Simulation summary

rock salt uranium monoarsenide, neutral uranium vacancy (VU), 32-atom cell, As-rich / GGA-PBEsol / formation energy E_f 1.17 eV
GdCu4In in F-43m, neutral gadolinium vacancy (VGd), 24-atom cell, from the pure elements / GGA-PBEsol / formation energy E_f 2.73 eV
Cd6ZnS2Se5 in R3m, neutral Cd vacancy (site 1 of 6), 42-atom cell, from the pure elements / r²SCAN / formation energy E_f 3.78 eV
WAl5 in P-1, neutral W vacancy, 36-atom cell, W-rich / r²SCAN+SOC (remark: doubtful: it includes the strain energy of another functional's geometry) / formation energy E_f 2.60 eV
filled skutterudite BaOs4Sb12, neutral antimony vacancy (VSb), 34-atom cell, from the pure elements / PET-OMAD-S (machine-learned potential) / formation energy E_f 3.06 eV
Ga6AlP4As3 in Imm2, neutral gallium vacancy (VGa) (site 5 of 6), 28-atom cell, from the pure elements / HSE (remark: doubtful: it includes the strain energy of another functional's geometry) / formation energy E_f 4.77 eV
Ti6PtGe2 in P-62m, neutral platinum-on-titanium antisite (PtTi) (6-fold site), 27-atom cell, from the pure elements / r²SCAN+SOC (remark: doubtful: it includes the strain energy of another functional's geometry) / formation energy E_f -0.26 eV
Zr2PbC MAX phase, neutral carbon vacancy (VC), 32-atom cell, from the pure elements / GGA-PBEsol / formation energy E_f 3.19 eV
Ba5Sr2Ca5 in C2/m, neutral calcium-on-barium antisite (CaBa) (next to 2 Ba, 8 Ca and 4 Sr), 36-atom cell, from the pure elements / GGA-PBEsol / formation energy E_f 0.11 eV
Ca2Cu7Al3 in P2/m, neutral calcium vacancy (VCa), 24-atom cell, from the pure elements / HSE (remark: doubtful: it includes the strain energy of another functional's geometry) / formation energy E_f 2.82 eV
PdGeS in Pca2_1, neutral sulfur-on-palladium antisite (SPd), 24-atom cell, from the pure elements / TM (remark: doubtful: it includes the strain energy of another functional's geometry) / formation energy E_f 0.92 eV
aluminum oxide chloride (AlOCl), neutral oxygen vacancy (VO) in a sheet, 24-atom cell, from the pure elements / MACE-MPA-0+D3(BJ) (machine-learned potential) / formation energy E_f 7.19 eV
Pd3Bi in Pmma, neutral bismuth vacancy (VBi) (site 1 of 2), 32-atom cell, Bi-rich / GGA-PBEsol / formation energy E_f 2.82 eV
Y7CoI12 in R-3, neutral iodine vacancy (VI) (site 1 of 2), 40-atom cell, from the pure elements / HSE (remark: doubtful: it includes the strain energy of another functional's geometry) / formation energy E_f 3.21 eV
AgCuS6 in P-1, neutral silver-on-copper antisite (AgCu), 32-atom cell, from the pure elements / rVV10 / formation energy E_f 0.36 eV
ZrPd6Zn in P4/mmm, neutral Pd-on-Zn antisite, 32-atom cell, from the pure elements / r²SCAN / formation energy E_f 1.27 eV